As7Mn6Ni16(111) surface in #225, slab: large
functional: RPBE
adsorption energy of H by RPBE: -0.62 eV
adsorption energy of O by RPBE: -1.05 eV
adsorption energy of H less that of O by RPBE: 0.43 eV